First-principles data

crystal; space group; case; theory; mean outward relaxation of the nearest neighbours around the defect [angstrom]; maximum host-atom displacement [angstrom]
ordered Mg₀.₅Zn₀.₅O; P3m1; neutral V_O (site 8 of 8), supercell of 48 atoms; PBE; -0.217; 0.296
indium gallium arsenide In₄Ga₃As₇; P1; neutral V_As (next to 2 Ga and 2 In), supercell of 28 atoms; PBEsol; -0.230; 0.871
GeSi2C2Sn; P3m1; neutral Sn vacancy, 24-atom cell; PBE; 0.044; 0.513
RuO2; Pa-3; neutral O vacancy, 24-atom cell; PBEsol; 0.038; 0.066
BaNiSe2; R-3m; neutral Se vacancy, 32-atom cell; PBEsol; 0.159; 0.393
Be₃Cu intermetallic; C2/m; neutral V_Cu, supercell of 24 atoms; LDA; -0.049; 0.183
WMoS₂Se₂; P6̄m2; neutral V_S, supercell of 24 atoms; PBE+D3(BJ); -0.039; 0.044
BaSrIn2O5; Cc; neutral In vacancy (4-fold site), 36-atom cell; PBE; 0.531; 1.288
Si₇CGe₆; P1; neutral V_Ge (site 2 of 6), supercell of 28 atoms; LDA; -0.567; 1.994
HfTiS₂Se₂; P2/m; neutral Ti_Hf, supercell of 24 atoms; PBE+D3(BJ); -0.082; 0.086
LiAuS; Fddd; neutral S-on-Au antisite, 24-atom cell; PBE; 0.190; 1.068
Cu2Sb; P4/nmm; neutral Cu vacancy (12-fold site), 24-atom cell; r²SCAN; -0.039; 0.106
ScAu₃ intermetallic; P6₃/mmc; neutral V_Au, supercell of 24 atoms; r²SCAN; -0.043; 0.076
nickel phosphide Ni₂P; P6̄2m; neutral V_Ni (4-fold site), supercell of 27 atoms; PBEsol; -0.085; 0.130
PtSSe; P3m1; neutral V_Se (site 2 of 2), supercell of 24 atoms; PBE+D3(BJ); 0.001; 0.034
tungsten ruthenium iridium oxide WRuIr₂O₈; Cmmm; neutral W_Ir, supercell of 24 atoms; PBE; -0.045; 0.116